When Pd7Cd [Fm-3m] is calculated with PET-MAD-S 1.6 (machine-learned potential), the polycrystalline P-wave velocity is 4.334 km s⁻¹, the transverse wave speed c_T in a polycrystalline solid is 1.953 km s⁻¹ and the Debye temperature from elastic constants is 263.9 K. We ran PBEsol on Ca2Ru3O8 [C2/m] and found that its polycrystalline P-wave velocity is 6.307 km s⁻¹, its transverse wave speed c_T in a polycrystalline solid is 3.064 km s⁻¹ and its Debye temperature from elastic constants is 446.2 K. When HfRh3B [Pm-3m] is calculated with PBEsol, the polycrystalline P-wave velocity is 5.725 km s⁻¹, the transverse wave speed c_T in a polycrystalline solid is 3.056 km s⁻¹ and the Debye temperature from elastic constants is 426.5 K. When Sr2ScAuO6 [Fm-3m] is calculated with SevenNet-l3i5 (machine-learned potential), the polycrystalline P-wave velocity is 5.864 km s⁻¹, the transverse wave speed c_T in a polycrystalline solid is 3.206 km s⁻¹ and the Debye temperature from elastic constants is 447.6 K. We ran PET-MAD-S 1.6 (machine-learned potential) on Rb2ZnHgF6 [Fm-3m] and found that its polycrystalline P-wave velocity is 4.184 km s⁻¹, its transverse wave speed c_T in a polycrystalline solid is 2.028 km s⁻¹ and its Debye temperature from elastic constants is 269.1 K. We ran GFN1-xTB (tight binding) on Cu and found that its polycrystalline P-wave velocity is 3.565 km s⁻¹, its transverse wave speed c_T in a polycrystalline solid is 1.539 km s⁻¹ and its Debye temperature from elastic constants is 215.0 K. Experiment gives it a longitudinal speed of sound of 5.01 km/s (298 K), a transverse speed of sound of 2.27 km/s (approximate) and a Debye temperature of 343 K (calorimetric, low temperature). When Cr3Co [Pm-3n] is calculated with PBEsol, the polycrystalline P-wave velocity is 7.415 km s⁻¹, the transverse wave speed c_T in a polycrystalline solid is 3.995 km s⁻¹ and the Debye temperature from elastic constants is 599.1 K. We ran SG4 on Ca8Cu [Fm-3m] and found that its polycrystalline P-wave velocity is 4.234 km s⁻¹, its transverse wave speed c_T in a polycrystalline solid is 2.342 km s⁻¹ and its Debye temperature from elastic constants is 230.3 K. We ran r2SCAN on Ag2Sb2MnSe6 [C2/m] and found that its polycrystalline P-wave velocity is 3.505 km s⁻¹, its transverse wave speed c_T in a polycrystalline solid is 1.839 km s⁻¹ and its Debye temperature from elastic constants is 212.5 K. When K2CdZnF6 [Fm-3m] is calculated with PET-MAD-S 1.6 (machine-learned potential), the polycrystalline P-wave velocity is 5.202 km s⁻¹, the transverse wave speed c_T in a polycrystalline solid is 2.629 km s⁻¹ and the Debye temperature from elastic constants is 356.7 K. When Ti6PdPt [Pm-3] is calculated with MACE-MPA-0 (machine-learned potential), the polycrystalline P-wave velocity is 5.681 km s⁻¹, the transverse wave speed c_T in a polycrystalline solid is 2.779 km s⁻¹ and the Debye temperature from elastic constants is 368.7 K. We ran EAM (force field) on NiMo [Pm-3m] (remark: doubtful: the cell is unstable against strain in DFT) and found that its polycrystalline P-wave velocity is 5.645 km s⁻¹, its transverse wave speed c_T in a polycrystalline solid is 2.999 km s⁻¹ and its Debye temperature from elastic constants is 416.4 K.